DFT results

Formula  System  Method  Remark  Result
unsupported 6-cation-layer HfO$_2$ (100) slab cleaved from the centrosymmetric orthorhombic Pbcn phase  2 adsorbed H$_2$O per face per 30 Å² surface unit cell, indices based on a 4.9 × 5.7 × 5.2 Å unit cell  one-shot HSE06 on r2SCAN+rVV10 orbitals and geometries  not checked against measurements; sensitive to the arrangement of H; the k-mesh can miss a band edge  electron affinity (from the bulk band edge, mean of both faces) 1.70 eV
a free-standing (110) film of 4 cation layers cut from rutile (P42/mnm) TiO2  2×1 cell, with 1 H2O taken up on each face per 38 Å² cell  HSE06 on r2SCAN+rVV10 geometries  not checked against measurements; sensitive to the arrangement of H; the k-mesh can miss a band edge  electron affinity (from the bulk band edge, mean of both faces) 3.70 eV
vacuum-separated Hf$_{0.5}$Zr$_{0.5}$O$_2$ (111) slab containing 5 cation planes and constructed from the non-centrosymmetric orthorhombic structure (space group Pca2_1)  [001] polar axis, Hf and Zr on alternating atomic planes, H$_2$O adsorbed on both surfaces at 2 per 45 Å² each  one-shot HSE06 on r2SCAN+rVV10 orbitals and geometries  not checked against measurements; sensitive to the arrangement of H; the k-mesh can miss a band edge  electron affinity (from the bulk band edge, polarization's positive face) 1.46 eV; electron affinity (from the bulk band edge, polarization's negative face) 2.89 eV
isolated slab with 8 metal-atom layers built from bulk P21/c ZrO$_2$ in the (110) orientation  HCl uptake: 3 per 39 Å² per face  r2SCAN+rVV10  not checked against measurements; sensitive to the arrangement of H; the k-mesh can miss a band edge  electron affinity (from the bulk band edge, mean of both faces) 4.69 eV